DFT results

With DFT (PBE), we obtain for neutral carbon in an interstitial position in tetragonal BaPtSi3 (I4mm, no. 107) (25-atom supercell, referenced to the pure elements) (remark: doubtful: it includes the strain energy of another functional's geometry) an E_f of 1.55 eV.
Calculations on neutral fluorine in an interstitial position in delafossite silver indium oxide (28-atom supercell, referenced to the pure elements) with DFT (PBE) yield an E_f of -1.09 eV.
With DFT (PBEsol), we obtain for the neutral lutetium self-interstitial in tetragonal LuTe2 (P4/nmm, no. 129) (supercell of 24 atoms, under tellurium-rich conditions) an E_f of 5.29 eV.
With r²SCAN+rVV10, we obtain for a neutral sulfur vacancy defect in tetragonal tetrapalladium sulfide (P-421c, no. 114) (supercell of 40 atoms, under palladium-rich conditions) (remark: doubtful: it includes the strain energy of another functional's geometry) an E_f of 1.32 eV.
With DFT (r2SCAN), we obtain for a neutral Li interstitial in Ga2AlN3 (P63mc) (48-atom cell, from the pure elements) (remark: doubtful: it includes the strain energy of another functional's geometry) an E_f of 2.95 eV.
With DFT (PBEsol), we obtain for neutral gallium on the gold site (next to 8 Ga) in orthorhombic Au4Ga7Al (Amm2, no. 38) (24-atom supercell, referenced to the pure elements) an E_f of 0.79 eV.
With DFT (PBE), we obtain for a neutral tungsten vacancy defect in tetragonal ditungsten boride (I4/mcm, no. 140) (-2% biaxial (001) strain, 24-atom supercell, B-rich conditions) an E_f of 1.96 eV.
With PET-MAD-S 1.6 (machine-learned potential), we obtain for a neutral C-on-Ge antisite (next to 4 C) in GeSiC (P3m1) (24-atom cell, from the pure elements) an E_f of 3.93 eV.
With DFT (LDA), we obtain for a neutral B-on-P antisite in GaBPAs (R3m) (28-atom cell, from the pure elements) (remark: doubtful: it includes the strain energy of another functional's geometry) an E_f of 2.20 eV.
Calculations on a neutral Ta vacancy in TaWC (P3m1) (27-atom cell, from the pure elements) with DFT (PBEsol) yield an E_f of 4.57 eV.
With DFT (PBEsol), we obtain for the neutral tin self-interstitial in orthorhombic Sn2S3Se (Ima2, no. 46) (24-atom supercell, referenced to the pure elements) (remark: doubtful: it includes the strain energy of another functional's geometry) an E_f of -0.19 eV.
Calculations on the neutral oxygen self-interstitial in orthorhombic WRuIr2O8 (Cmmm, no. 65) (24-atom supercell, referenced to the pure elements) with DFT (LDA) (remark: doubtful: it includes the strain energy of another functional's geometry) yield an E_f of 1.77 eV.
Calculations on neutral lead on the platinum site (site 3 of 4) in orthorhombic Pt10HgPbSi2 (Pmmm, no. 47) (28-atom supercell, referenced to the pure elements) with DFT (PBE) (remark: doubtful: it includes the strain energy of another functional's geometry) yield an E_f of 1.18 eV.
Calculations on neutral hydrogen in an interstitial position in tetragonal K2TaNbO6 (P4/mmm, no. 123) (30-atom supercell, referenced to the pure elements) with DFT (r2SCAN) (remark: doubtful: it includes the strain energy of another functional's geometry) yield an E_f of 0.74 eV.
With DFT (PBE), we obtain for neutral copper in an interstitial position in cubic germanium nitride (I-43d, no. 220) (supercell of 28 atoms, under germanium-rich conditions) an E_f of 5.49 eV.
With DFT (r2SCAN), we obtain for neutral oxygen in an interstitial position in orthorhombic TaWMo2Si8 (Pmmm, no. 47) (24-atom supercell, referenced to the pure elements) an E_f of 0.59 eV.
Calculations on neutral carbon on the nitrogen site in rhombohedral Ti4C3N (R-3m, no. 166) (32-atom supercell, referenced to the pure elements) with DFT (r2SCAN) (remark: doubtful: it includes the strain energy of another functional's geometry) yield an E_f of 1.90 eV.
With PET-OMat-S+D3(BJ) (machine-learned potential), we obtain for a neutral tellurium vacancy defect (site 1 of 3) in orthorhombic Cd8SSeTe6 (Pmm2, no. 25) (32-atom supercell, referenced to the pure elements) an E_f of 2.38 eV.
With DFT (PBEsol), we obtain for a neutral aluminum vacancy defect in tetragonal Cu3Al (P4/mmm, no. 123) (supercell of 32 atoms, under copper-rich conditions) (remark: doubtful) an E_f of 1.19 eV.
With DFT (r2SCAN), we obtain for a neutral nitrogen vacancy defect (site 6 of 6) in monoclinic InGaN2 (Cm, no. 8) (36-atom supercell, referenced to the pure elements) an E_f of 2.40 eV.
Calculations on a neutral oxygen vacancy defect (3-fold site) in rhombohedral ZnCdTi2O6 (R3, no. 146) (40-atom supercell, referenced to the pure elements) with DFT (PBEsol) yield an E_f of 4.69 eV.
With DFT (LDA), we obtain for neutral indium on the aluminum site in tetragonal InAlSb2 (P-4m2, no. 115) (32-atom supercell, referenced to the pure elements) an E_f of 0.11 eV.
Calculations on the neutral indium self-interstitial in trigonal In2PAs (P3m1, no. 156) (32-atom supercell, referenced to the pure elements) with r²SCAN+D3(BJ) (remark: doubtful: it includes the strain energy of another functional's geometry) yield an E_f of 2.16 eV.
Calculations on the neutral strontium self-interstitial in trigonal strontium digermanide (supercell of 27 atoms, under strontium-rich conditions) with DFT (PBE) yield an E_f of 3.12 eV.
Calculations on neutral aluminum on the scandium site in rhombohedral ScGa2AlO6 (R3, no. 146) (40-atom supercell, referenced to the pure elements) with WC (remark: doubtful: it includes the strain energy of another functional's geometry) yield an E_f of 1.38 eV.
With DFT (PBEsol), we obtain for neutral mercury on the zinc site in rhombohedral HgZnSe2 (R3m, no. 160) (28-atom supercell, referenced to the pure elements) an E_f of 0.78 eV.
Calculations on a neutral yttrium vacancy defect (site 1 of 2) in monoclinic Y2TaNbO8 (C2, no. 5) (24-atom supercell, referenced to the pure elements) with MACE-MPA-0 (machine-learned potential) yield an E_f of 12.69 eV.
Calculations on the neutral sulfur self-interstitial in rhombohedral lanthanum molybdenum sulfide (R-3, no. 148) (30-atom supercell, referenced to the pure elements) with PET-OMat-S (machine-learned potential) yield an E_f of 1.91 eV.
Calculations on neutral antimony on the nickel site in monoclinic NiSbSe4 (P2/m, no. 10) (24-atom supercell, referenced to the pure elements) with PET-OMat-S (machine-learned potential) (remark: doubtful: it relaxed to a cell whose proportions differ from the given one's by over 8%) yield an E_f of 0.58 eV.
Calculations on a neutral yttrium vacancy defect (site 1 of 2) in a sheet of Y2C2IBr (24-atom supercell, referenced to the pure elements) with PET-OMAD-S (machine-learned potential) yield an E_f of 4.66 eV.
Calculations on a neutral germanium vacancy defect in tetragonal IrPdGe (P4/nmm, no. 129) (24-atom supercell, referenced to the pure elements) with DFT (PBEsol) (remark: doubtful: the cell's symmetry or starting geometry may have kept it from a lower structure) yield an E_f of 3.41 eV.
With DFT (PBEsol), we obtain for a neutral zinc vacancy defect (site 1 of 2) in rhombohedral Mg2CdZn2O5 (R3m, no. 160) (30-atom supercell, referenced to the pure elements) an E_f of 5.83 eV.